DFT results

PET-OMat-S (machine-learned potential) gives the Co-Ni-Al compound CoNi$_2$Al$_3$ in P2/m a shear modulus (VRH average) of 69.53 GPa, a Young's modulus (Voigt–Reuss–Hill average) of 182.2 GPa, a highest Γ-point phonon frequency of the simulation cell of 357.8 cm-1 and a configurational energy (P21/m ordering taken as zero) of 1.602 meV per atom.